Computed values

When substitutional ruthenium on the aluminum site (Ru_Al) in 2H-AlN (charge -2, spin 3/2, about C3v symmetry, nucleus: Al with 4 N at 1.81 to 1.92 Å, 3.1 Å from the atom with the most spin, mean of 6 alike) is calculated with PBEsol on HSE06 geometries (remark: the isotropic part lacks core polarization), the ²⁷Al Fermi contact coupling A_iso is 0.11 MHz and the b(²⁷Al) = (A∥ − A_iso)/2 is 0.59 MHz.

When a nitrogen–nitrogen defect pair (N_O–N_O) in theta-Al2O3 [C2/m] (charge -1, spin 1/2, on the O site with 3 Al at a mean 1.79 Å and the O site with 3 Al at a mean 1.79 Å, about C2h symmetry, nucleus: Al with 3 O at 1.77 to 1.80 Å and 1 N at 1.78 Å, 1.78 Å from the atom with the most spin, mean of 4 alike) is calculated with PBEsol on HSE06 geometries (remark: this charge is never the stable one; the isotropic part lacks core polarization), the ²⁷Al Fermi contact coupling A_iso is -19.1 MHz and the b(²⁷Al) = (A∥ − A_iso)/2 is -1.07 MHz.